1. gallium(III) arsenide, Cr_i, q = +1, spin state 2S = 5: r2SCAN meta-GGA interatomic separation r(Cr-As) for the 4 As atoms closest to Cr 2.55 Å, force constant k of the Cr–As stretch (4 nearest As atoms) 4.1 eV/Å², interatomic separation r(Cr-Ga) for the 6 Ga atoms closest to Cr 2.89 Å, force constant k of the Cr–Ga stretch (6 nearest Ga atoms) 1.1 eV/Å²